Ta$_{3}$HfO$_{8}$ (space group #123) by PBE+rVV10L+U (remark: doubtful) → DOS within ~0.4 eV of E$_{F}$ 0.746 states/eV per atom
Mo$_{2}$WTaAs$_{4}$ (space group #25) by r2SCAN meta-GGA → DOS within ~0.4 eV of E$_{F}$ 0.482 states/eV per atom
Al$_{2}$FeO$_{4}$ spinel by rSCAN (remark: doubtful: the average over energy may be far from the value at the Fermi level itself, and can even change the other way) → DOS within ~0.4 eV of E$_{F}$ 0.395 states/eV per atom
ZnSnCdO$_{3}$ (space group #99) by DFT-LDA → DOS within ~0.4 eV of E$_{F}$ 0.183 states/eV per atom
MoW$_{2}$NbTe$_{8}$ (space group #156), at 4 GPa by DFT-LDA → DOS within ~0.4 eV of E$_{F}$ 0.269 states/eV per atom
Fe (space group #139) by DFT-LDA (remark: doubtful) → DOS within ~0.4 eV of E$_{F}$ 1.582 states/eV per atom, highest spin moment of any atom 0.000 μ_B; vs observed: Fe (γ (fcc)): ordered moment 0.7 μB (for Fe, precipitates in fcc copper, 1.5-4.6 K, neutron diffraction)
Zr$_{3}$HfSe$_{8}$ (space group #166), +5.4% shear strain between [0001] and [1-100] by r2SCAN meta-GGA → DOS within ~0.4 eV of E$_{F}$ 0.315 states/eV per atom, strain energy 6.741 meV per atom, τ 1.786 GPa
C14 ScMn2 (space group P63/mmc) by GGA-PBEsol → DOS within ~0.4 eV of E$_{F}$ 1.146 states/eV per atom